First-principles data

We ran r2SCAN on ScPdGa2 in Cmcm and found that its bulk modulus is 118 GPa.